Simulation summary

- ordered CdSe0.75Te0.25 (P3m1), -3% axial strain in the [0001] direction: DFT-r2SCAN lattice parameter a 4.458 Å, lattice constant c 13.97 Å, ρ_calc 5.622 g/cm^3, average nearest-neighbor distance 2.664 Å, shortest Se nearest-neighbour distance 2.638 Å, distance from selenium to the furthest atom in its first coordination sphere 2.676 Å
- In2AlN3 (P-3m1), +2.4% axial strain in the [11-20] direction: DFT-PBEsol lattice parameter a 3.145 Å, lattice constant c 15.55 Å, ρ_calc 7.329 g/cm^3, average nearest-neighbor distance 2.188 Å, shortest N nearest-neighbour distance 2.079 Å, distance from nitrogen to the furthest atom in its first coordination sphere 2.331 Å
- 2H-MoTe2 (P63/mmc), +0.75% biaxial strain in the (0001) plane: rev-vdW-DF2 lattice parameter a 3.561 Å, lattice constant c 14.01 Å, ρ_calc 7.581 g/cm^3, average nearest-neighbor distance 2.736 Å, shortest Mo nearest-neighbour distance 2.736 Å, distance from molybdenum to the furthest atom in its first coordination sphere 2.736 Å; vs measured: unstrained MoTe2 (hexagonal, P63/mmc): density = 7.7 g/cm³ (298 K); unstrained MoTe2 (trigonal prismatic coordination, P63/mmc): a = 3.517 Å
- Zn2STe (P-4m2), -0.75% biaxial strain in the (110) plane: DFT-PBE lattice parameter a 4.123 Å, lattice constant c 5.754 Å, ρ_calc 4.931 g/cm^3, average nearest-neighbor distance 2.467 Å, shortest Zn nearest-neighbour distance 2.416 Å, distance from zinc to the furthest atom in its first coordination sphere 2.620 Å